crystal  space group  system  method  remark  result  expt.
RbScSn2O6  C2/m  -  DFT-r2SCAN  -  atomic volume 15.2 Å³/atom  -
Cs2PbGeBr6  P21/m  -  r²SCAN+rVV10  -  decomposition energy (negative if stable) 33 meV/atom  -
pyrochlore Nd2Ti2O7  -  -  DFT-r2SCAN  4f moments left out  net magnetization 0.00 μB per atom  -
ZrSnSe2S2  P-3m1  -  r²SCAN+rVV10  -  calculated density 4.86 g/cc; decomposition energy (negative if stable) 9 meV/atom; cohesive energy per atom 4.61 eV atom⁻¹  -
TiNb8C8  P-31m  -  DFT-r2SCAN  -  atomic volume 11.7 Å³/atom  -
Na2ZrHg3  P4/mmm  -  DFT-r2SCAN  -  net magnetization 0.00 μB per atom  -
Li2NiMnO4  P2/m  -  a learned potential, quasi-harmonic to first order, on a structure that the potential relaxed and DFT didn't  -  mean linear thermal expansivity at 300 K calculated with a machine-learned force field (MLFF) 15.2 ppm/°C; average coefficient of linear thermal expansion between 300 and 1000 K from a machine-learned interatomic potential 17.8 ppm/°C; MLIP-predicted mode-averaged Gruneisen parameter at T = 300 K 1.62; thermal pressure coefficient αK_T at 300 K (MLIP) 5.88 MPa/K  -
BaPb2HfO6  R3  -  DFT-r2SCAN  -  conduction-band effective mass 0.50 m_0  -
Li2HPO4  P21  -  DFT-HSE06  -  theoretical smallest valence-to-conduction band separation at the same k-point 7.52 eV  -
NbRh2B2  P31  -  DFT-r2SCAN  -  ΔHf -0.61 eV atom⁻¹  -
ZrWTc2  Fm-3m  -  DFT-r2SCAN  -  solar absorptivity of a planar surface 39 %; plasmonic FOM (−Re ε/Im ε) at 633 nm 0.00; optical reflectivity at a wavelength of 633 nm 65 %; visible light transmission (VLT) at 10 nm film thickness 9 %; difference in %R between polarizations (λ = 633 nm) 0 points; avg. imaginary dielectric constant from band-to-band transitions (800–2500 nm) 39.0  -
MgSn  P4/mmm  wavelength: 532, thickness: 10  PBEsol, for the best-conducting or the mean polarisation  -  first plasmon energy Ep (best-conducting or mean polarisation) 12.52 eV  -
Sc6RuTe2  P-62m  -  DFT-r2SCAN  -  RMS Fermi velocity vF,rms 1.74 10⁵ m/s; plasma frequency anisotropy ωp,max/ωp,min 1.16  -
CaSiF6  R-3  -  DFT-r2SCAN  -  static dielectric constant κ 4.6  -
LaSF  P4/nmm  -  DD-r²SCANH with spin-orbit coupling  -  bandgap difference (lowest direct − fundamental, DD-r2SCANH) 0.00 eV  -
orthorhombic HCl  -  -  r²SCAN+rVV10  -  calculated density 1.68 g/cc; decomposition energy (negative if stable) -356 meV/atom; cohesive energy per atom 2.46 eV atom⁻¹  density = 1.507 g/cm³ (rhombic, 81 K)